DFT results

HSE06 predicts that a Si dangling bond (backed by two C and one N) with added O near the interface of nitrided SiO2 on 4H-SiC(11-20) (0.7 Å into the 4H-SiC from interface 2) (remark: one site in one model; the site was built around H, so may be tight; a lower structure may be missing; not checked against measurements) has a detachment energy of oxygen as a free atom, with the charge state staying at 0 of 4.68 eV, a detachment energy of oxygen as a free atom, with the charge state staying at -1 of 6.69 eV, an energy required to remove the bound O as a free atom when the Fermi level lies at the 4H-SiC valence band maximum (VBM) of 3.27 eV, an E_b vs. free O atom (E_F = E_v + E_g/2 in 4H-SiC, > 0 if bound) of 5.49 eV and an E_bind(O) (isolated-atom reference, exothermic positive, E_F = E_CBM of 4H-SiC) of 6.69 eV.
r2SCAN predicts that a Si dangling bond (backed by three Si) with added O near the interface of HfSiO4 on Si(001) (0.6 Å into the Si from interface 2, the lower (001) face of Si against HfSiO4) (remark: one site in one model; the site was built around H, so may be tight; a lower structure may be missing; the passivant also bonds to other atoms; includes a wider rearrangement of the stack; not checked against measurements) has a detachment energy of oxygen as a free atom, with the charge state staying at -1 of 6.08 eV, an E_b vs. free O atom (E_F = E_V of Si, positive if bound) of 5.48 eV, an energy gained on binding a free oxygen atom when the Fermi level lies at silicon mid-gap of 5.86 eV and a BE relative to gas-phase atomic O (E_C − E_F = 0 in Si, positive = favorable binding) of 6.08 eV.
HISS gives a Si dangling bond (backed by three Si, a centre of the Pb family) with added O near the interface of SiO2 on pseudomorphic Si0.75Ge0.25(110) with the in-plane lattice constant of Si (within Si0.75Ge0.25, 0.8 Å from interface no. 2) (remark: one site in one model; the site was built around H, so may be tight; a lower structure may be missing; the passivant also bonds to other atoms; a nearby site is lower; a lower state of another sort isn't counted; not checked against measurements) a detachment energy of oxygen as a free atom, with the charge state staying at -1 of 5.24 eV.
r2SCAN gives a Ge dangling bond (backed by three O) with added O near the interface of GeO2 on Ge(001) (3.6 Å deep in a-GeO2, measured from interface 2) (remark: one site in one model; the site was built around H, so may be tight; a lower structure may be missing; the passivant also bonds to other atoms; not checked against measurements) a detachment energy of oxygen as a free atom, with the charge state staying at +1 of 5.56 eV.
HSE06 gives a Ga dangling bond (backed by three N) after O addition, near the interface of Si3N4 on the polar faces of GaN (0.6 Å into the GaN from its (0001) gallium-face interface with Si3N4 (interface 1)) (remark: one site in one model; the site was built around H, so may be tight; a lower structure may be missing; the passivant also bonds to other atoms; the defect moves or rebonds away from this site; not checked against measurements) a detachment energy of oxygen as a free atom, with the charge state staying at +1 of 4.35 eV, a detachment energy of oxygen as a free atom, with the charge state staying at 0 of 5.40 eV, a detachment energy of oxygen as a free atom, with the charge state staying at -1 of 8.03 eV, a binding energy relative to an isolated O atom (positive if bound) with the Fermi level at the valence band maximum of GaN of 4.35 eV, an O binding energy E_b (free-atom reference, positive if bound, E_F at GaN midgap) of 5.58 eV and an O binding energy relative to the gas-phase atom (positive when bound, electron chemical potential at the GaN CBM) of 8.03 eV.
r2SCAN gives a Si dangling bond (backed by two N and one O) with added O near the interface of Si2N2O on Si(001) (3.4 Å deep in a-Si2N2O, measured from interface 2) (remark: one site in one model; the site was built around H, so may be tight; a lower structure may be missing; the passivant also bonds to other atoms; not checked against measurements) a detachment energy of oxygen as a free atom, with the charge state staying at -1 of 8.03 eV, an E_b vs. free O atom (E_F = E_V of Si, positive if bound) of 5.50 eV, an energy gained on binding a free oxygen atom when the Fermi level lies at silicon mid-gap of 6.26 eV and a BE relative to gas-phase atomic O (E_C − E_F = 0 in Si, positive = favorable binding) of 7.02 eV.